Simulation summary

According to r2SCAN+rVV10, GaCr8Te16 (P3m1) has a density of 6.54 g/cm³, an energy above competing phases of 39 meV/atom, a cohesive energy of 3.29 eV/atom and a states at Fermi level of 0.36 per eV per atom. According to r²SCAN, Ag37Bi2 (P-3) (remark: with spin-orbit coupling) has an energy above competing phases of 31 meV/atom. At the r2SCAN+rVV10 level, Ge2P2Se6 (R-3) shows a magnetic moment of 0.00 μB/atom. According to r2SCAN+rVV10, InAl4Sb5 (Imm2) has a calculated least direct gap of 1.35 eV.